Simulation summary

Ca4Se3Cl2 in C2/m by r²SCAN+rVV10 => bulk modulus B$_0$ 39 GPa
Sr$_3$GeO in Pnma by r²SCAN+rVV10 => bulk modulus B$_0$ 51 GPa
HfRhZn in Pnma by r2SCAN => bulk modulus B$_0$ 161 GPa
Sn$_3$RhSr$_3$ in C2/m by r2SCAN => bulk modulus B$_0$ 44 GPa
Ag2ZnMnO4 in P2/c by r²SCAN+U => bulk modulus B$_0$ 145 GPa
Nb$_5$Te$_4$ in I4/m by r2SCAN => bulk modulus B$_0$ 81 GPa
TaTi$_3$N in Pm$\bar{3}$m by r2SCAN => bulk modulus B$_0$ 188 GPa
Ca$_2$TeO$_5$ in C2/c by r2SCAN => bulk modulus B$_0$ 120 GPa